{"formula": "c-In2O3", "case": "Al_In-Mo_In pair, charge +1, spin 1, on the In site with 6 O at a mean 2.18 Å and the In site with 6 O at a mean 2.19 Å, about C1 symmetry, nucleus: In with 6 O at 2.13 to 2.28 Å, 3.31 Å from the atom with the most spin", "xc": "DD-PBE0 on HSE06 geometries", "remark": "the isotropic part lacks core polarization", "A_iso(¹¹⁵In) [MHz]": 89.0, "¹¹⁵In dipolar hyperfine coupling T (A∥ = A_iso + 2T) [MHz]": 1.13}